First-principles data

Q: What does VASP (PBEsol, Makov-Payne) give for threefold oxygen vacancy next to the dopant in Sn-doped HfO₂ at Δμ(O) = −3 eV?
A: The relaxation energy of the first electron is 1.35 eV, the correlation energy U is -0.512 eV and the binding energy is 0.393 eV.